An O atom (neighbours Ga at 2.01 Å (which has 4 O), In at 2.08 Å (3 O), In at 2.16 Å (5 O), In at 2.16 Å (5 O); 4.01 Å from the defect) at an O vacancy holding one H (charge 0; as H on metal; the missing O was bonded to 2 In, 1 Ga and 1 Zn; nearest metals Ga at 1.8 Å, In at 2.0 Å, In at 2.5 Å, Zn at 2.6 Å and In at 3.2 Å) in amorphous InGaZnO4 with a low mass density of 5.53 g cm⁻³ was studied in r2SCAN meta-GGA (remark: not checked against measurements; a learned potential made the glass; this form is never the stable one in HSE06), where its oxygen-17 isotropic hyperfine coupling (HFC) equals -63.7 MHz, its principal ¹⁷O HFCC (smallest in magnitude) equals -49.6 MHz, its principal value of A(¹⁷O) with the second-largest magnitude equals -49.8 MHz and its ¹⁷O HFC tensor principal value of greatest magnitude equals -91.7 MHz.

An O atom (neighbours In at 2.14 Å (which has 5 O), In at 2.21 Å (6 O), In at 2.37 Å (6 O), In at 2.46 Å (5 O), In at 2.65 Å (4 O); 2.51 Å from the defect) at an O vacancy holding one H (charge 0; as H on metal; the missing O was bonded to 4 In; nearest metals In at 2.4 Å, In at 2.5 Å, In at 2.5 Å, In at 2.5 Å and In at 2.6 Å) in amorphous In2O3 was studied in r2SCAN meta-GGA (remark: not checked against measurements; a learned potential made the glass; it may ionize in a larger cell; this form is never the stable one in HSE06), where its oxygen-17 isotropic hyperfine coupling (HFC) equals -55.8 MHz, its principal ¹⁷O HFCC (smallest in magnitude) equals -39.7 MHz, its principal value of A(¹⁷O) with the second-largest magnitude equals -40.1 MHz and its ¹⁷O HFC tensor principal value of greatest magnitude equals -87.5 MHz.

An O atom (neighbours Ga at 1.89 Å (which has 3 O), Zn at 1.99 Å (4 O), Zn at 2.01 Å (4 O), Zn at 2.20 Å (5 O); 3.11 Å from the defect) at an O vacancy (charge +1; the missing O was bonded to 1 In and 2 Ga; nearest metals In at 1.4 Å, Ga at 2.0 Å, Ga at 2.4 Å, In at 3.3 Å and Zn at 3.5 Å) in amorphous multicomponent oxide with In, Ga and Zn cations in a mole ratio of 2:3:1 was studied in LAK on r2SCAN geometries (remark: not checked against measurements; a learned potential made the glass; this form is never the stable one in HSE06), where its oxygen-17 isotropic hyperfine coupling (HFC) equals -41.7 MHz, its principal ¹⁷O HFCC (smallest in magnitude) equals -30.4 MHz, its principal value of A(¹⁷O) with the second-largest magnitude equals -30.7 MHz and its ¹⁷O HFC tensor principal value of greatest magnitude equals -64.0 MHz.

Within LAK on r2SCAN geometries, an O atom (neighbours Ga at 1.84 Å (which has 4 O), Ga at 1.84 Å (3 O), Ga at 2.06 Å (6 O); 3.72 Å from the defect) at an O vacancy holding one H (charge 0; as H on metal; the missing O was bonded to 1 In and 2 Ga; nearest metals Ga at 2.0 Å, Ga at 2.3 Å, In at 2.4 Å, In at 2.7 Å and In at 3.5 Å) in amorphous In-Ga oxide (In:Ga = 1:1) (remark: not checked against measurements; a learned potential made the glass; this form is never the stable one in HSE06) is found to have an oxygen-17 isotropic hyperfine coupling (HFC) of -47.6 MHz, a principal ¹⁷O HFCC (smallest in magnitude) of -32.4 MHz, a principal value of A(¹⁷O) with the second-largest magnitude of -32.6 MHz and a ¹⁷O HFC tensor principal value of greatest magnitude of -77.8 MHz.